Simulation summary

Si(100)-(2×1):Cl with one Cl on each dimer atom, etch step Cl2(g) → Cl (held as an anion, near the surface but with no covalent bond to it) + Cl (on the site's own Si and its neighbour Si), with the surface's Si-Si (the named bond) parted (the first reaction of Cl2 near the Si-Si dimer bond of (*Ge)2(*SiCl)SiCl; Ge in place of two of the site's Si neighbours), lateral cell area of 1.18 nm² by r2SCAN+rVV10 (remark: not checked against measurements) -> adsorption energy before reaction (negative if bound) -0.18 eV, reaction energy ΔEr from the isolated reactants to the product -0.24 eV
otherwise H-covered 4H-SiC(0001) with bilayer steps, reaction SiH2Cl2(g) → SiH2Cl* + Cl* (dissociative adsorption; SiH2Cl goes to the C atom and Cl to the Si atom) at an atom of a step's edge and a top atom bonded to it (bare C and bare Si), 2.62 nm² cell by ωB97M-V//r2SCAN+rVV10 (remark: not checked against measurements) -> adsorption energy before reaction (negative if bound) -0.47 eV, overall reaction energy, from the separated reactants to the product -2.99 eV
otherwise hydrogen-terminated Si(001) 2x1 surface, reaction NH3(g) → NH2* + H* (dissociative adsorption; NH2 goes to the Si atom and H to the Ge atom) at the two atoms of one dimer (bare Si and bare Ge), 2.36 nm² slab cell by ωB97M-V//r2SCAN+rVV10 with a CCSD(T) cluster correction (remark: not checked against measurements) -> adsorption energy before reaction (negative if bound) -1.46 eV, overall reaction energy, from the separated reactants to the product -2.12 eV
amorphous SiO2 with 4.1 OH per nm², etch step (*O)SiF3 + FNO(g) → *ONO + SiF4(g) (FNO breaking the last Si-O back bond; once the site has reacted with 2 HF), at the Si that starts bonded to F at 1.56, F at 1.57, F at 1.57 and O at 1.60 Å, whose 1.60 Å bond breaks, 1.45 nm² cell by RPBE//r2SCAN+rVV10 (remark: not checked against measurements; one patch of a glass that a learned potential made; one site of one small amorphous model; the surface is metastable, as it has a lower form) -> reactant adsorption energy (negative if bound) 0.01 eV, reaction energy ΔEr (free reactants → free products) -0.17 eV, E(adsorbed products) − E(separated reactants) 0.31 eV, desorption energy E_des of the volatile product -0.48 eV
CaF₂(111) slab, ligand transfer F* + SiCl4 → Cl* + SiFCl3, which hands Cl to a top Ca atom (originally bonded to 7 F), lateral cell area of 1.52 nm² by rev-vdW-DF2//r2SCAN+rVV10 (remark: not checked against measurements) -> adsorption energy before reaction (negative if bound) -0.28 eV, reaction energy ΔE = E(separated products) − E(separated reactants) -0.59 eV, reaction energy to the adsorbed products, referenced to the separated reactants, excluding desorption -0.88 eV, desorption energy of the product molecule 0.30 eV
β-Ga₂O₃(010), hydroxylated, terminal OH 5.8 nm⁻², bridging OH 5.8 nm⁻², reaction O-H* + SnBr4 → O-SnBr3* + HBr (first ligand exchange), 1.37 nm² slab cell by r2SCAN+rVV10 (remark: not checked against measurements) -> adsorption energy before reaction (negative if bound) -1.71 eV, net reaction energy including product desorption, from separated reactants to separated products -0.03 eV, E_rxn at the most stable site found (separated products vs. separated reactants) -0.95 eV, reaction energy to the adsorbed product state, referenced to the separated reactants, before desorption -0.49 eV, desorption energy E_des (gaseous product) 0.46 eV
5-coordinated surface site of GaF₃ (01-12), ligand transfer F* + AlCl(CH3)2 → CH3* + AlFCl(CH3), which hands CH3 to a top Ga atom (originally bonded to 5 F), lateral cell area of 2.01 nm² by HSE06-D3(BJ)//r2SCAN+rVV10 (remark: not checked against measurements) -> adsorption energy before reaction (negative if bound) -2.21 eV, reaction energy ΔE = E(separated products) − E(separated reactants) -0.35 eV, reaction energy to the adsorbed products, referenced to the separated reactants, excluding desorption -2.51 eV, desorption energy of the product molecule 2.16 eV
TiN(111), with a full layer of NH in the places of the next N, reaction N-H* + HfCl4 → N-HfCl3* + HCl (first ligand exchange), 0.93 nm² slab cell by r2SCAN+rVV10 (remark: not checked against measurements) -> adsorption energy before reaction (negative if bound) -1.55 eV, net reaction energy including product desorption, from separated reactants to separated products -1.20 eV, reaction energy to the adsorbed product state, referenced to the separated reactants, before desorption -1.64 eV, desorption energy E_des (gaseous product) 0.44 eV